Simulation summary

Q: What does r2SCAN+U give for MgNiO3 (space group C2/m)?
A: The net magnetic moment μ is 0.00 μB per atom.

Q: What does DFT-r2SCAN give for orthorhombic MgZnNBr (space group Pnma, no. 62)?
A: The net magnetic moment μ is 0.00 μB per atom.

Q: What does DFT-r2SCAN give for tetragonal gadolinium zirconium antimonide (GdZrSb) (space group I4/mmm, no. 139)?
A: The net magnetic moment μ is 0.00 μB per atom.

Task: estimate the DFT-HSE06 result for cubic actinium manganese palladium oxide (Ac<sub>2</sub>MnPdO<sub>6</sub>) (space group Fm-3m, no. 225).
Answer: net magnetic moment μ 0.05 μB per atom

Task: estimate the DFT-PBE result for VO (space group Pm-3m).
Answer: net magnetic moment μ 0.00 μB per atom

Task: estimate the r2SCAN+U result for orthorhombic potassium chromium fluoride (K<sub>2</sub>Cr<sub>3</sub>F<sub>9</sub>) (space group Cmmm, no. 65).
Answer: net magnetic moment μ 0.79 μB per atom

Task: estimate the DFT-HSE06 result for Na2H2F3(HF2) (space group Amm2).
Answer: net magnetic moment μ 0.00 μB per atom

Q: What does r2SCAN+U give for rhombohedral aluminum chromium oxide (AlCrO<sub>2</sub>) (space group R-3m, no. 166)?
A: The net magnetic moment μ is 0.00 μB per atom.

Q: What does DFT-r2SCAN give for tetragonal titanium niobium oxide (TiNbO<sub>2</sub>) (space group P4mm, no. 99)?
A: The net magnetic moment μ is 0.05 μB per atom.

Task: estimate the DFT-r2SCAN result for orthorhombic Lu(SO<sub>4</sub>)(OH) (space group Pnma, no. 62).
Answer: net magnetic moment μ 0.00 μB per atom

Q: What does DFT-PBE give for cubic lithium rhenium oxide (LiReO<sub>4</sub>) (space group P-43m, no. 215)?
A: The net magnetic moment μ is 0.00 μB per atom.

Q: What does r2SCAN+rVV10 give for orthorhombic NbOF<sub>3</sub> (space group Cmcm, no. 63)?
A: The net magnetic moment μ is 0.00 μB per atom.

Task: estimate the DFT-r2SCAN result for cubic ScRu<sub>2</sub>Al intermetallic (space group Fm-3m, no. 225).
Answer: net magnetic moment μ 0.00 μB per atom

Q: What does r2SCAN+U give for orthorhombic titanium tantalum oxide (TiTaO<sub>4</sub>) (space group Cmmm, no. 65)?
A: The net magnetic moment μ is 0.00 μB per atom.

Q: What does DFT-r2SCAN give for hexagonal Mn<sub>2</sub>CuBe<sub>3</sub> intermetallic (space group P6<sub>3</sub>/mmc, no. 194)?
A: The net magnetic moment μ is 0.00 μB per atom.

Task: estimate the r2SCAN+rVV10 result for tetragonal copper vanadium oxide (Cu<sub>3</sub>VO<sub>4</sub>) (space group I-42m, no. 121).
Answer: net magnetic moment μ 0.00 μB per atom